Within DFT (r2SCAN), hexagonal Mg14ZnSn intermetallic in P-6m2 is found to have an electrons per atom (filled shells, Zn 3d) of 10, a band centre from the Fermi level (filled shells, Zn 3d) of -7.36 eV, an electrons per atom (filled shells, Sn 5s) of 1.9, a band centre from the Fermi level (filled shells, Sn 5s) of -7.53 eV, an electrons per atom (filled shells, Sn 5p) of 4.1 and a band centre from the Fermi level (filled shells, Sn 5p) of -3.01 eV.
VPd4Cu in Pmmm was studied in DFT (r2SCAN) (remark: metallic, and in good metals electrons carry most of the heat), where its bulk over shear modulus equals 2.90, its longitudinal sound speed equals 4.95 km/s, its transverse sound speed equals 2.41 km/s, its mean sound speed equals 2.70 km/s, its Debye temperature equals 333 K and its minimum lattice thermal conductivity equals 0.93 W/(m K).
Within r2SCAN+rVV10, Co2TiSe3 in P21/m is found to have a states at the Fermi level per eV per atom of its element (Co 3d) of 0.58, a states at the Fermi level per eV per atom of its element (Ti 3d) of 0.27 and a states at the Fermi level per eV per atom of its element (Se 4p) of 0.11.
Within hybrid DFT (HSE06), tetragonal As1 Cs5 P4 Se12 in P42/m is found to have a computed least direct gap of 2.42 eV and a computed band gap with spin-orbit coupling of 2.37 eV.